First-principles data

Formula, System, Functional, Remark, Molecular adsorption energy (negative if bound) [eV]
a-HfO2 with a surface OH coverage of 6.7 per nm², "trimethylindium adsorbed on a full inhibitor layer of aniline (bound by aniline + OH* → C6H6N* + H2O; 4.2 per nm²), 1.19 nm² cell", r²SCAN+rVV10, not checked against measurements; one patch of a glass that a learned potential made, -0.67